DFT results

orthorhombic CoCuSi₂ (Pmc2₁) was studied in optB86b-vdW, where its density of states within about 0.4 eV of the Fermi level equals 0.315 states/eV per atom.